Calculated properties

With r2SCAN meta-GGA, we obtain for L12 ZrPt$_3$ ((001)-plane biaxial strain: +1.5%) a lowest Γ-point phonon frequency excluding acoustic modes (imaginary reported as negative) of 100.3 cm⁻¹.
With DFT (PBEsol), we obtain for Ag2InAlS2Se2 in C2 an E$_f$ of -0.5 eV per atom.
With PET-MAD-S 1.6 (machine-learned potential), we obtain for hexagonal BaAuSn in P6$_3$/mmc ((11$\bar{2}$0)-plane biaxial strain: -0.75%) a lowest Γ-point phonon frequency excluding acoustic modes (imaginary reported as negative) of 44.61 cm⁻¹.
With r2SCAN+SOC, we obtain for Tl2HSBr in P4mm a computed minimum direct band gap of 1.726 eV.
With DFT (PBEsol), we obtain for MgAg2PbS4 in P-42m a lowest Γ-point phonon frequency excluding acoustic modes (imaginary reported as negative) of 21.10 cm⁻¹ and a basal-plane (⊥ c) lattice thermal conductivity at T = 300 K of 1.419 W/(m·K).
Calculations on orthorhombic GeSi$_5$ in Imm2 (-0.75% uniaxial deformation along [010]) with GFN1-xTB (tight binding) yield a V/N of 22 Å³/atom.
Calculations on trigonal Ga$_3$AlNAs$_3$ in P3m1 with SevenNet-l3i5 (machine-learned potential) (remark: without LO-TO splitting) yield a top zone-centre optical mode of 458 cm⁻¹.
Calculations on cubic Hf$_3$TiRh$_4$P$_4$ in P$\bar{4}$3m with r2SCAN meta-GGA yield a lowest Γ-point phonon frequency excluding acoustic modes (imaginary reported as negative) of 110.9 cm⁻¹.